Computed values

Task: estimate the DFT (r2SCAN) result for orthorhombic SrPbGeSe₄ [Ama2] (applied [100]–[010] shear of +3.6%).
Answer: onset of the high-absorption region (α ≥ 10/μm) 2.427 eV, R(589 nm) 29.84 %, refractive index at 589 nm 3.404, Im(ñ) at 589 nm 0.103, refractive index at 193 nm 1.783 and Im(ñ) at 193 nm 1.982

Q: What does PBE0 give for Mg6Cd2Zn4Te3Se9 [Pm]?
A: The onset of the high-absorption region (α ≥ 10/μm) is 4.014 eV, the R(589 nm) is 17.46 %, the refractive index at 589 nm is 2.436, the Im(ñ) at 589 nm is 0.001, the refractive index at 193 nm is 2.942 and the Im(ñ) at 193 nm is 1.702.

Q: What does HSE06+D3 give for LuGaCl6 [C2]?
A: The onset of the high-absorption region (α ≥ 10/μm) is 5.404 eV, the R(589 nm) is 8.003 %, the refractive index at 589 nm is 1.789, the Im(ñ) at 589 nm is 0.000, the refractive index at 193 nm is 1.961 and the Im(ñ) at 193 nm is 0.217.

Task: estimate the r²SCAN+rVV10 result for monoclinic CdI₃ [C2].
Answer: onset of the high-absorption region (α ≥ 10/μm) 2.503 eV, R(589 nm) 20.81 %, refractive index at 589 nm 2.677, Im(ñ) at 589 nm 0.004, refractive index at 193 nm 2.066 and Im(ñ) at 193 nm 0.925

Q: What does hybrid DFT (HSE06) give for YBiO2Te [P21/m] (on the lattice of LaBiO2Te)?
A: The onset of the high-absorption region (α ≥ 10/μm) is 2.900 eV, the R(589 nm) is 28.71 %, the refractive index at 589 nm is 3.309, the Im(ñ) at 589 nm is 0.000, the refractive index at 193 nm is 1.630 and the Im(ñ) at 193 nm is 1.839.

Q: What does r²SCAN+D3(BJ) give for downeyite (SeO₂) (applied [110]–[001] shear of +2.25%)?
A: The onset of the high-absorption region (α ≥ 10/μm) is 4.396 eV, the R(589 nm) is 13.26 %, the refractive index at 589 nm is 2.145, the Im(ñ) at 589 nm is 0.000, the refractive index at 193 nm is 1.953 and the Im(ñ) at 193 nm is 1.233.
When unstrained SeO2 (P42/mbc) is measured, the refractive index is 1.76 (at 589 nm).

Q: What does revTPSS give for tetragonal Ge₃SeTe₂ [I4/mmm]?
A: The onset of the high-absorption region (α ≥ 10/μm) is 0.589 eV, the R(589 nm) is 75.52 %, the refractive index at 589 nm is 3.532, the Im(ñ) at 589 nm is 6.097, the refractive index at 193 nm is 1.597 and the Im(ñ) at 193 nm is 2.256.

Q: What does TPSS give for orthorhombic HfO₃ [Cmcm]?
A: The onset of the high-absorption region (α ≥ 10/μm) is 5.981 eV, the R(589 nm) is 12.28 %, the refractive index at 589 nm is 2.079, the Im(ñ) at 589 nm is 0.000, the refractive index at 193 nm is 2.767 and the Im(ñ) at 193 nm is 0.303.

Q: What does DFT (r2SCAN) give for tetragonal ordered Ba₀.₅Ca₀.₅O [P4/nmm]?
A: The onset of the high-absorption region (α ≥ 10/μm) is 4.577 eV, the R(589 nm) is 11.31 %, the refractive index at 589 nm is 2.013, the Im(ñ) at 589 nm is 0.000, the refractive index at 193 nm is 2.460 and the Im(ñ) at 193 nm is 1.004.

Task: estimate the r²SCAN+D3(BJ) result for monoclinic AuCl₃ [P2₁/c] (applied [001]–[010] shear of +3%).
Answer: onset of the high-absorption region (α ≥ 10/μm) 1.877 eV, R(589 nm) 28.08 %, refractive index at 589 nm 2.849, Im(ñ) at 589 nm 1.015, refractive index at 193 nm 1.754 and Im(ñ) at 193 nm 0.489

Q: What does DFT (r2SCAN) give for tetragonal Sr₃In₂O₆ [I4/mmm]?
A: The onset of the high-absorption region (α ≥ 10/μm) is 4.174 eV, the R(589 nm) is 13.23 %, the refractive index at 589 nm is 2.144, the Im(ñ) at 589 nm is 0.005, the refractive index at 193 nm is 2.196 and the Im(ñ) at 193 nm is 0.652.

Q: What does hybrid DFT (HSE06) give for monoclinic Ga₄Al₂N₅P [Cm] (P = 2 GPa)?
A: The onset of the high-absorption region (α ≥ 10/μm) is 4.224 eV, the R(589 nm) is 17.66 %, the refractive index at 589 nm is 2.450, the Im(ñ) at 589 nm is 0.005, the refractive index at 193 nm is 3.004 and the Im(ñ) at 193 nm is 1.162.